Within HLE16, RbHg2ScTe4 (I222, orthorhombic) (+2.25% shear deformation between [010] and [100]) is found to have a m_h* (harmonic average over directions) of 2.408 m_0.